Computed values

Task: estimate the HSE06 result for a lutetium dopant on an yttrium site in CaYIr$_{4}$ (space group F$\bar{4}$3m) (1 in 4).
Answer: density of states within about 0.4 eV of the Fermi level 0.584 states/eV per atom

Q: What does LAK give for a neutral nitrogen interstitial in Hf$_{2}$TaNbC$_{4}$ (space group I4/mmm) (32-atom cell, from the pure elements) (remark: doubtful: it includes the strain energy of another functional's geometry)?
A: The formation energy is 3.92 eV.

Q: What does PBEsol give for KAsSeO$_{6}$(11$\bar{2}$0) (space group P312) (7.3 Å film)?
A: The theoretical band gap is 2.09 eV.

Task: estimate the LAK result for a neutral rhodium antisite on the calcium site in Ca$_{2}$RhZn$_{3}$ (space group R$\bar{3}$m) (24-atom cell).
Answer: density of states within about 0.4 eV of the Fermi level 0.473 states/eV per atom

Q: What does LDA give for Pb substituting for In in InSnGaF6 (space group P3) (25% Pb)?
A: The theoretical widest gap near the Fermi level is 2.631 eV and the theoretical gap between filled and empty levels is 0.000 eV.

Task: estimate the HSE03 result for MgZnS$_{2}$(100) (space group Pmn2$_{1}$) (11.7 Å film) (remark: doubtful: it includes the strain energy of another functional's geometry).
Answer: surface energy 0.48 J/m2

Task: estimate the HSE06 result for Ru$_{5}$Co(10$\bar{1}$0) (space group R32) (6.6 Å film) (remark: doubtful: it includes the strain energy of another functional's geometry).
Answer: surface energy 2.33 J/m2

Q: What does r²SCAN give for a lutetium dopant on a palladium site (site 1 of 2) in D022 Pd$_{3}$In (6.67% Lu)?
A: The density of states within about 0.4 eV of the Fermi level is 0.348 states/eV per atom.

Task: estimate the BEEF-vdW result for Lu$_{3}$ScH$_{4}$O$_{4}$Se$_{4}$ (space group Cm).
Answer: mean electron effective mass 1.45 m_e

Q: What does HSE06 give for a neutral vacancy on the palladium sublattice in WPd$_{2}$ (space group Immm) (27-atom cell, Pd-rich) (remark: doubtful: it includes the strain energy of another functional's geometry)?
A: The formation energy is 2.93 eV.

Task: estimate the B1WC result for Cr substituting for Ge in thortveitite-type In2Ge2O7 (space group C2/m) (1 in 8).
Answer: theoretical gap between filled and empty levels 2.347 eV, net spin moment of the cell 2 μB and largest spin moment on one atom 1.873 μB

Task: estimate the r²SCAN result for the (100) surface of CaRuAsF (space group P4/nmm) (8.1 Å film).
Answer: theoretical band gap 0.00 eV